When ordered YCo₂Si₀.₅Ge₀.₅As (Amm2) is calculated with GGA-PBEsol, the ΔH_mix relative to YCo₂SiAs (I4mm) and YCo₂GeAs (I4mm) is 0.338 meV/atom, the Voigt-Reuss-Hill Poisson ratio ν_VRH is 0.277, the longitudinal acoustic velocity (polycrystalline average) is 5.679 km s⁻¹, the transverse sound velocity vt of the polycrystalline aggregate is 3.154 km s⁻¹ and the θD^el is 424.3 K.